CuTeCl6 (No. 5) by r2SCAN+rVV10 -> magnitude of the Cu spin magnetic moment with spin-orbit coupling 0.57 Bohr magnetons
Ag7S2BrCl2 (No. 44) by r2SCAN -> mean atomic volume 23.5 Å³/atom
Mn2NbV3(PO4)6 (No. 1) by r2SCAN+U -> single-crystal elastic constant C11 191 GPa, single-crystal elastic constant C12 107 GPa, single-crystal elastic constant C13 101 GPa, single-crystal elastic constant C22 208 GPa, single-crystal elastic constant C23 101 GPa, single-crystal elastic constant C33 216 GPa
V5Se8 (No. 12) by r2SCAN -> modulus of rigidity (G) 43.1 GPa, Young's modulus E 105 GPa, Poisson's coefficient ν 0.22, density 5.59 g cm⁻³, inverse volume compressibility 62.6 GPa, universal anisotropy index A^U 0.20
YMg2Cu4 (No. 139) by r2SCAN -> computed band-gap energy 0.00 eV
KNaCeBr6 (No. 102) by r2SCAN+SOC -> valence-band spin splitting 0.00 meV, spin splitting of the conduction band 1 meV
La6BiSb3Te2 (No. 12), 121Sb Mössbauer effect by r2SCAN+rVV10 -> average Mössbauer isomer shift (IS) referenced to InSb 1.17 mm/s
ZnAl4As4Se (R3m) by r2SCAN -> ⟨V_Bader⟩(Zn) 15.3 Å³, ⟨V_Bader⟩(Al) 7.3 Å³, ⟨V_Bader⟩(As) 37.9 Å³, ⟨V_Bader⟩(Se) 32.4 Å³
Np2Be4AlSi3 (No. 115) by r2SCAN -> magnitude of the Np spin magnetic moment with spin-orbit coupling 3.41 Bohr magnetons, total spin magnetic moment with spin-orbit coupling 7.83 μB per formula unit
YMgPd (No. 189) by r2SCAN -> density of states at the Fermi level 0.83 per eV per atom
Sc13Zr3 (No. 38) by r2SCAN -> net spin moment 0.43 μB/atom
Ba2PdGa3Al4 (P-4m2) by r2SCAN -> ΔH_f -0.48 eV/atom
BaIrPd2Ga4 (No. 166) by r2SCAN -> mean atomic volume 19.4 Å³/atom
Mn5Ru (No. 65) by r2SCAN -> bulk modulus 105 GPa
Ga2Al (C2/m) by r2SCAN -> mean atomic volume 17.1 Å³/atom
La2PdPt3Si4 (No. 115) by r2SCAN -> density of states at the Fermi level 0.49 per eV per atom
Heusler HoAg2In by r2SCAN -> absorption cross section per particle volume (C_abs/V) for a small sphere immersed in water, 400 to 700 nm 18 μm²/μm³, absorption cross section per particle volume (C_abs/V) for a small sphere immersed in water, 700 to 1350 nm 6.1 μm²/μm³
CaRhAl4 (Pmma) by r2SCAN -> Ca-3d N(E_F) per eV per Ca atom 0.21, Rh-4d N(E_F) per eV per Rh atom 0.19, Al-3p N(E_F) per eV per Al atom 0.23
CsLiGd2S4 (Cmcm) by r2SCAN+rVV10 shifted to the HSE06 gap -> refractive index n along [100] at λ = 589 nm 2.42, refractive index n along [010] at λ = 589 nm 2.35, real part of the refractive index for E ∥ c at 589 nm 2.39
tetragonal Heusler Rh2FeSb by r2SCAN -> single-crystal elastic constant C11 268 GPa, single-crystal elastic constant C12 160 GPa, single-crystal elastic constant C13 156 GPa, single-crystal elastic constant C33 292 GPa, single-crystal elastic constant C44 78.8 GPa, single-crystal elastic constant C66 91.2 GPa
MgTiCoPt (F-43m) by r2SCAN -> maximum local spin magnetic moment μ_spin within a sphere 1.57 Bohr magnetons
MnNi3Zn4 (No. 71) by r2SCAN -> single-crystal elastic constant C44 70.1 GPa, single-crystal elastic constant C55 95.2 GPa, single-crystal elastic constant C66 110 GPa
La2NiRuB2N2 (No. 115) by r2SCAN -> modulus of rigidity (G) 72.3 GPa, Young's modulus E 190 GPa, Poisson's coefficient ν 0.32, density 7.52 g cm⁻³, inverse volume compressibility 173 GPa, universal anisotropy index A^U 0.35
LaGa2Al (Ama2) by r2SCAN -> ΔH_f -0.60 eV/atom